{"formula": "amorphous InGaZnO4 of low density (5.24 g/cm³)", "case": "Ga atom (bonded to 4 O; 3.38 Å from the defect) at interstitial H (charge +1; as a hydroxyl; nearest metals In at 2.8 Å, Zn at 2.9 Å, In at 3.0 Å, Zn at 3.0 Å and In at 3.1 Å)", "xc": "r2SCAN meta-GGA", "remark": "not checked against measurements; a learned potential made the glass; includes a lasting rearrangement of the glass; without the cell's charged background, about 0.2 eV higher per unit of positive charge; with the core hole its sign may differ", "Ga 1s binding energy shift in the initial-state approximation, relative to the Ga mean in the pristine film [eV]": 0.31, "Ga 1s BE shift (initial state only, same atom, defective minus pristine) [eV]": 0.20}